Within r²SCAN+rVV10, rhombohedral Bi2Se2S in R-3m (at T = 600 K) is found to have a median free path (heat carriers) of 18 nm, a median speed (heat carriers) of 1.6 km/s and a median lifetime (heat carriers) of 10 ps. Electron transport in tetragonal Cu3NbO4 in I-42m was studied in HSE06 + spin-orbit coupling, where its Seebeck coefficient at 900 K (doping 1e+18 per cm³) equals -550 μV/K, its Seebeck coefficient at 900 K (doping 1e+19 per cm³) equals -354 μV/K and its Seebeck coefficient at 900 K (doping 1e+20 per cm³) equals -169 μV/K. Within r²SCAN+rVV10, tetragonal PdBi2 in I4/mmm is found to have a rms displacement along one axis at 0 K (Pd) of 0.049 Å and a rms displacement along one axis at 0 K (Bi) of 0.038 Å. Electrons in Lu2Hf2O7 in C2/m was studied in r²SCAN + spin-orbit coupling, where its Seebeck coefficient at 600 K (doping 1e+18 per cm³) equals -486 μV/K, its Seebeck coefficient at 600 K (doping 1e+19 per cm³) equals -291 μV/K and its Seebeck coefficient at 600 K (doping 1e+20 per cm³) equals -118 μV/K. chalcopyrite LiInTe2 was studied in r²SCAN+rVV10 and r²SCAN, where its largest longitudinal e equals 0.08 C/m², its largest longitudinal d equals 2.4 pC/N, its largest shear d equals 4.7 pC/N, its size of hydrostatic d equals 0.0 pC/N, its largest longitudinal g equals 29.4 mV m/N and its largest thickness coupling k2 equals 0.1 %. Within HSE06 + spin-orbit coupling, monoclinic NbO2 in P21/c is found to have a undoped Seebeck coefficient (600 K) of -684 μV/K and a undoped Seebeck coefficient (900 K) of -517 μV/K. Within r²SCAN, orthorhombic FeTeS in Pmn21 is found to have a vibrational free energy (50 K) of 43 meV/atom, a vibrational free energy (100 K) of 41 meV/atom, a vibrational free energy (200 K) of 29 meV/atom, a vibrational free energy (298 K) of 8 meV/atom, a vibrational free energy (600 K) of -100 meV/atom and a vibrational free energy (1000 K) of -300 meV/atom. Within r²SCAN+rVV10, orthorhombic CsSmCdSe3 in Cmcm is found to have an isochoric specific heat at 298 K of 0.230 J/(g K). Within r²SCAN + spin-orbit coupling, Ag2HgGeTe2S2 in Fmm2 (remark: The undoped crystal's own electrons and holes change the coefficient by 10 μV/K or more up to 10¹⁹ per cm³ at 300 K, up to 10²⁰ at 600 K and up to 10²⁰ at 900 K, and the second set's often at heavier doping and lower temperature too. Those values, of which some even have their sign reversed, hang on the overlap, and on giving electrons and holes the same relaxation time. r2SCAN can close a real gap. HSE06 gives these bands a gap of 0.43 eV) is found to have a undoped Seebeck coefficient (c, 300 K) of -112 μV/K, a undoped Seebeck coefficient (c, 600 K) of -139 μV/K and a undoped Seebeck coefficient (c, 900 K) of -151 μV/K. orthorhombic BaIn2Te4 in Cccm (at T = 300 K) was studied in r²SCAN+rVV10, where its frequency below which heat is carried (50%) equals 27 cm-1 and its frequency below which heat is carried (90%) equals 73 cm-1. Within HSE, the Al 2p3/2 core level of ScAl3N4 in Cm is found to have a binding energy from the valence band top of 70.81 eV. Within r²SCAN + spin-orbit coupling, orthorhombic Ba4AsPO in Cmcm (remark: The undoped crystal's own electrons and holes change the coefficient by 10 μV/K or more up to 10¹⁸ per cm³ at 900 K, and the second set's often at heavier doping and lower temperature too. Those values hang on the gap, and on giving electrons and holes the same relaxation time. r2SCAN usually makes a gap too narrow. HSE06 gives these bands a gap of 1.19 eV) is found to have a undoped carriers of each sign (600 K) of 4.9e+15 per cm³ and a undoped carriers of each sign (900 K) of 2.4e+17 per cm³. åkermanite-type Sr2CoSi2O7 was studied in r²SCAN+U, where its vibrational free energy (50 K) equals 77 meV/atom, its vibrational free energy (100 K) equals 75 meV/atom, its vibrational free energy (200 K) equals 65 meV/atom, its vibrational free energy (298 K) equals 48 meV/atom, its vibrational free energy (600 K) equals -38 meV/atom and its vibrational free energy (1000 K) equals -205 meV/atom. Within r²SCAN, Sc3RhO6 in R-3 (at 600 K) is found to have a lattice thermal conductivity within one 100 nm grain (a) of 5.7 W/(m K), a lattice thermal conductivity within one 100 nm grain (b) of 5.7 W/(m K) and a lattice thermal conductivity within one 100 nm grain (c) of 5.0 W/(m K). P-type conduction in cubic SmN in Fm-3m was studied in r²SCAN + spin-orbit coupling (remark: The undoped crystal's own electrons and holes change the coefficient by 10 μV/K or more up to 10¹⁹ per cm³ at 300 K, up to 10²⁰ at 600 K and up to 10²⁰ at 900 K, and the second set's often at heavier doping and lower temperature too. Those values, of which some even have their sign reversed, hang on the gap, and on giving electrons and holes the same relaxation time. r2SCAN usually makes a gap too narrow. In the DFT code and without spin-orbit coupling, HSE06 gives these bands a gap of 0.65 eV), where its Seebeck coefficient at 300 K (doping 1e+18 per cm³) equals 59 μV/K, its Seebeck coefficient at 300 K (doping 1e+19 per cm³) equals 299 μV/K, its Seebeck coefficient at 300 K (doping 1e+20 per cm³) equals 158 μV/K and its Seebeck coefficient at 300 K (doping 1e+21 per cm³) equals 71 μV/K. trigonal NiSbAsO6 in P-31c (at T = 300 K) was studied in r²SCAN+U, where its lattice thermal conductivity equals 13 W/(m K), its isotopically pure lattice thermal conductivity equals 13 W/(m K), its lattice thermal conductivity in 100 nm grains equals 7.6 W/(m K), its lattice thermal diffusivity equals 4.7 mm²/s, its isochoric heat capacity equals 2.76 MJ/(m³ K) and its heat capacity weighted anharmonic linewidth percent of frequency equals 1.0.